Computed values

| formula | space group | theory | absorption of a small sphere in water (400 to 700 nm) [μm²/μm³] | absorption of a small sphere in water (700 to 1350 nm) [μm²/μm³] |
|---|---|---|---|---|
| HfZrMoPd | F-43m | r2SCAN | 15 | 3.2 |
| Zn₄AuCu₈ | Pmm2 | r2SCAN | 23 | 2.0 |
| Sn₄PtIrSr₂ | Amm2 | r2SCAN | 18 | 8.6 |
| Ca₄Sr₂Sb₃F₂ | I4/mmm | r2SCAN+rVV10 | 5.9 | 6.1 |
| GaSc₅S₄ | I4/m | r2SCAN | 25 | 9.5 |
| MoYSi | Pnma | r2SCAN | 13 | 4.5 |
| GaCu₃ | Imm2 | r2SCAN | 20 | 2.8 |
| Ga₂ZnAuSc₄ | R3̄m | r2SCAN | 16 | 5.6 |
| Y₃LaSr₄Te₈ | R3̄m | r2SCAN+rVV10 | 7.0 | 24 |
| NiGeAs₄ | P2₁/c | r2SCAN | 9.3 | 3.4 |
| InZnMg₆ | P6̄m2 | r2SCAN | 5.9 | 1.7 |
| La2RhZn7 | P-4m2 | r2SCAN | 22 | 4.2 |